Simulation summary

When SiH4 (space group I-43m) (-0.8% biaxial strain in the (111) plane) is calculated with rVV10, the E(ε) − E(0) is 0.081 meV per atom and the average in-plane normal stress (+ tensile, − compressive) is -0.130 GPa. When ZnBi₂ (space group No. 164) (+5.4% shear strain between [1-100] and [0001]) is calculated with DFT (PBEsol) (remark: doubtful), the E(ε) − E(0) is 5.207 meV per atom. We ran r2SCAN meta-GGA on Au₃Cu (space group No. 221) (+2% biaxial strain in the (110) plane, other dimensions held) and found that its E(ε) − E(0) is 11.80 meV per atom and its average in-plane normal stress (+ tensile, − compressive) is 5.793 GPa. When YSc4Ir5 (space group P4/mmm) (+2.4% biaxial strain in the (001) plane, other dimensions held) is calculated with BEEF-vdW (remark: doubtful: the k-mesh, or the interpolation on it, may be too coarse), the E(ε) − E(0) is 20.61 meV per atom and the average in-plane normal stress (+ tensile, − compressive) is 7.490 GPa. We ran PET-OMat-S (machine-learned potential) on ordered Ge₃Sn₀.₅Si₁.₅C₃ (space group No. 6) (+1% biaxial strain in the (001) plane) and found that its E(ε) − E(0) is 2.777 meV per atom and its average in-plane normal stress (+ tensile, − compressive) is 3.082 GPa. We ran PET-OMAD-S (machine-learned potential) on W₂CoAl₃ (space group No. 166) (-3% biaxial strain in the (0001) plane) and found that its E(ε) − E(0) is 31.98 meV per atom and its average in-plane normal stress (+ tensile, − compressive) is -13.31 GPa. When NbWFe₂Co₈ (space group No. 115) (+0.75% biaxial strain in the (100) plane) is calculated with CHGNet 0.3.0 (machine-learned potential), the E(ε) − E(0) is 1.382 meV per atom and the average in-plane normal stress (+ tensile, − compressive) is 2.513 GPa. We ran PET-OMAD-S (machine-learned potential) on K2PbCl4 (space group C2/m) (-1.6% biaxial strain in the (001) plane) and found that its E(ε) − E(0) is 1.315 meV per atom and its average in-plane normal stress (+ tensile, − compressive) is -0.436 GPa. When Pt₂In₃ (space group No. 164) (-4.5% uniaxial strain along [0001]) is calculated with DFT (PBEsol) (remark: doubtful), the E(ε) − E(0) is 21.26 meV per atom. When CoGe2 (space group P42/mnm) (+3% biaxial strain in the (001) plane, other dimensions held) is calculated with PET-OMat-S (machine-learned potential), the E(ε) − E(0) is 22.96 meV per atom and the average in-plane normal stress (+ tensile, − compressive) is 6.729 GPa. We ran GFN1-xTB (tight binding) on TiO2(B) (space group C2/m) (+2.25% shear strain between [001] and [010]) and found that its E(ε) − E(0) is 1.175 meV per atom and its τ_shear is 1.588 GPa. We ran HSE06 hybrid DFT on Ag₂CuAl₄ (space group No. 160) (-1% biaxial strain in the (0001) plane) and found that its E(ε) − E(0) is 1.838 meV per atom and its average in-plane normal stress (+ tensile, − compressive) is -1.977 GPa.